Q: What does r2SCAN meta-GGA give for Ti2Ni2Cu (P4/mbm)?
A: The Bader volume averaged over Ti sites is 9.8 Å³, the Bader volume averaged over Ni sites is 15.5 Å³ and the Bader volume averaged over Cu sites is 15.6 Å³.

Q: What does r2SCAN meta-GGA give for Co₂Ni₈Zn (C2/m, No. 12)?
A: The shear modulus of elasticity is 96.5 GPa, the Young's modulus is 251 GPa, the Poisson coefficient is 0.30, the crystallographic density Dx is 9.18 g/cm3, the incompressibility K is 208 GPa and the universal anisotropic index is 1.2.